Calculations on Pt3AuBi8 (R-3) with r2SCAN+rVV10 yield a principal EFG component V_zz at the Pt site of -2.74 ×10²¹ V/m², an asymmetry parameter η of the Pt EFG tensor of 0.62, a principal EFG component V_zz at the Au site of 0.79 ×10²¹ V/m², an asymmetry parameter η of the Au EFG tensor of 0.00, an absolute value of the nuclear quadrupole coupling constant of gold of 10.5 MHz and a highest nuclear quadrupole resonance frequency of gold of 5.23 MHz.

With r2SCAN+rVV10, we obtain for Ba6AgBi2I3 (C2/m) a theoretical band gap with SOC of 0.00 eV.

With r2SCAN+rVV10 shifted to the HSE06 gap, we obtain for C₂₈H₈F₁₀S₄ (P1̄, no. 2) an optical absorption coefficient for vertical transitions at a wavelength of 589 nm of 21 per μm.

With r2SCAN+rVV10 with HSE06 band edges, we obtain for a CrB-type TaB(010)/fluorite-type RaF₂(111) Schottky contact (remark: this method failed a lab check: a barrier's change between two metals on one substrate) an n-type Schottky barrier of 2.67 eV and a p-type Schottky barrier of 5.13 eV.

Calculations on PdV₄Te₈ (R3̄m, no. 166) with r2SCAN+SOC yield a MAE density of -1.47 MJ/m³ and a MCA energy of -0.76 meV per magnetic atom.

With DFT (r2SCAN), we obtain for CuAgAu (P21/m) a principal EFG component V_zz at the Au site of -13.8 ×10²¹ V/m², an asymmetry parameter η of the Au EFG tensor of 0.02, an absolute value of the nuclear quadrupole coupling constant of gold of 183 MHz and a highest nuclear quadrupole resonance frequency of gold of 91.3 MHz.

Calculations on electrons as charge carriers in BaThBr₆ (Pmma, no. 51) with HSE06+SOC yield a S at carrier concentration 1e+21 cm⁻³ and T = 300 K of -42 μV/K.

With r2SCAN with HSE06 band edges, we obtain for the point defect O_N in Al₁₁O₁₅N (P1, no. 1) (in the growth that favours it most) (remark: further charges may be stable) a ΔH_f (E_F = E_VBM + E_g/2) of -1.13 eV.

With DFT (r2SCAN), we obtain for Mg3Al2Si3O12 (Ia-3d) (at 300 K) a phonon thermal conductivity (κ_ph) of 3.3 W m⁻¹ K⁻¹, an isotopically pure lattice thermal conductivity of 3.3 W m⁻¹ K⁻¹, a lattice contribution to the thermal conductivity with 100 nm grains of 3.0 W m⁻¹ K⁻¹, a lattice heat diffusivity of 1.1 mm²/s and a heat-capacity-weighted relative anharmonic linewidth (% of phonon frequency) of 3.8. In the lab, it shows a thermal conductivity of 3.18 W/(m K) (garnet (pyrope), polycrystal, 298 K).

With hybrid DFT (HSE06), we obtain for the point defect Zr_La in amorphous La₂Si₂O₇ (remark: this method missed its lab check; a learned potential made the glass) a standard deviation over sites of the vertical charge transition level above the VBM, charge -1 to 0 of 1.36 eV.

Calculations on hole-type charge carriers in Cs₂NaInF₆ (Fm3̄m, no. 225) with HSE06+SOC (remark: The holes are so heavy that they may hop rather than move in bands, which the calculation assumes) yield a S at carrier concentration 1e+18 cm⁻³ and T = 300 K of 830 μV/K, a S at carrier concentration 1e+19 cm⁻³ and T = 300 K of 632 μV/K, a S at carrier concentration 1e+20 cm⁻³ and T = 300 K of 433 μV/K and a S at carrier concentration 1e+21 cm⁻³ and T = 300 K of 236 μV/K.

With DFT (r2SCAN), we obtain for Na2LiIrH6 (P-3m1) a principal EFG component V_zz at the Ir site of 2.13 ×10²¹ V/m², an asymmetry parameter η of the Ir EFG tensor of 0.00, an absolute value of the nuclear quadrupole coupling constant of iridium of 41.9 MHz and a highest nuclear quadrupole resonance frequency of iridium of 21.0 MHz.

Calculations on the point defect Coᵢ in amorphous La₂O₃ with hybrid DFT (HSE06) (remark: this method failed its lab check; a learned potential made the glass) yield a std. dev. of the +4/+3 charge transition level (above VBM, over sites) of 0.25 eV.

Calculations on a random alloy of Ru0.5Co0.5Si (P213) with DFT (r2SCAN) yield a mixing energy of 24.5 meV/atom, a ΔH_mix/[x(1 − x)] of 0.196 eV per shared site, a spin magnetisation per atom of 0.22 μB/atom and a (V − V_Vegard)/V_Vegard of 2.2 %.

With DD-RSH-CAM, we obtain for the point defect Al_Sb in Cs₃Al₂Sb₃ (P2₁/m, no. 11) (site 2e at 0.32 0.25 0.46) a (-/2-) CTL above the VBM of 1.34 eV and a (-/2-) CTL below the CBM of 0.11 eV.

Calculations on the point defect Oᵢ in KTP-type RbTiO(PO₄) (in the growth that favours it most) with r2SCAN with HSE06 band edges yield a ΔE_f(q = +3) with the Fermi energy at the VBM of -1.09 eV, a ΔE_f(q = +2) with the Fermi energy at the VBM of -0.76 eV and a ΔE_f(q = +1) with the Fermi energy at the VBM of 0.46 eV.